DFT results

formula & space group & theory & CIE L* & redness (a*) & CIE b* & C*ab \\
\hline
CaAgAs & P6̄2m, hexagonal & DFT-r2SCAN & 69 & -1 & -8 & 8 \\
Ti₂Ru₃Ga & P4/mmm, tetragonal & DFT-r2SCAN & 79 & -1 & -3 & 3 \\
Pd₆Ag₂Ge & P6̄2m, hexagonal & DFT-r2SCAN & 81 & 2 & 2 & 3 \\
CoRhGa2 & P4/mmm & DFT-r2SCAN & 74 & 1 & 1 & 1 \\
Ba2Ir2Ga5 & P4/mmm & DFT-r2SCAN & 69 & 0.00 & -3 & 3 \\
Cu₂AgAu₂Al₂ & C2/m, monoclinic & DFT-r2SCAN & 84 & 3 & 5 & 5 \\
Hf₃Ru₄Ga & R3̄m, rhombohedral & DFT-r2SCAN & 74 & 0.00 & -3 & 3 \\
Ba₂Pt₄AgIn₃ & P4̄m2, tetragonal & DFT-r2SCAN & 77 & 3 & 7 & 7 \\
Sr₄In₃Ga & Pmm2, orthorhombic & DFT-r2SCAN & 79 & 1 & 1 & 2 \\
Ba2Zn3Al & Fmmm & DFT-r2SCAN & 81 & -2 & 19 & 20 \\
Hf2Nb2Rh & I4/mmm & DFT-r2SCAN & 80 & 1 & 0.00 & 1 \\
La₃YAl₈ & P3m1, trigonal & DFT-r2SCAN & 83 & 0.00 & -1 & 1 \\
NdNi₂Sb₂ & I4/mmm, tetragonal & DFT-r2SCAN & 75 & 1 & 7 & 8 \\
La3PSe2 & Immm & r²SCAN+rVV10 & 46 & -9 & -15 & 18 \\
PdZr₃S₆ & R3̄, rhombohedral & DFT-r2SCAN & 60 & -3 & -3 & 4 \\
rock-salt lutetium monobismuthide & Fm3̄m, cubic & r²SCAN+rVV10 & 72 & 0.00 & 1 & 1 \\
ScPdP & P2₁/m, monoclinic & DFT-r2SCAN & 75 & -1 & 0.00 & 1 \\
Sr₄Al₅ & P6₃/mmc, hexagonal & DFT-r2SCAN & 79 & -2 & 5 & 6 \\
Ca2Rh2Sn & Immm & DFT-r2SCAN & 76 & -3 & 1 & 3 \\
BaAsN & C2/m, monoclinic & r²SCAN+rVV10 & 56 & 12 & 5 & 13 \\
YMg4Cu & Pmma & DFT-r2SCAN & 88 & -1 & 4 & 4 \\
Au₁₂In₃Ga & P4/mmm, tetragonal & DFT-r2SCAN & 87 & 1 & 11 & 11 \\
Hf₂VZn & P4/mmm, tetragonal & DFT-r2SCAN & 76 & 2 & 2 & 3 \\
Hf4ZnGaC2 & P-6m2 & DFT-r2SCAN & 70 & 7 & 1 & 7 \\
Ti6AuC4 & Cmcm & DFT-r2SCAN & 73 & 1 & -2 & 2 \\
La₂Ge₅ & Cmmm, orthorhombic & DFT-r2SCAN & 78 & 1 & 1 & 1 \\
dicobalt triselenide (Co₂Se₃) & R3̄c, rhombohedral & DFT-r2SCAN & 77 & 2 & 1 & 2 \\
LaZn₂Ga₂ & I4/mmm, tetragonal & DFT-r2SCAN & 79 & -1 & 1 & 1 \\
Y2TiIr3Si4 & P-4m2 & DFT-r2SCAN & 75 & 8 & 6 & 10 \\
Sc3Mg3CuGe2 & P-62m & DFT-r2SCAN & 80 & -1 & 2 & 2 \\
SrRh5P3 & Cmcm & DFT-r2SCAN & 78 & -1 & 3 & 3 \\
Sr₂AgZn₇ & P4̄m2, tetragonal & DFT-r2SCAN & 89 & 0.00 & 3 & 3 \\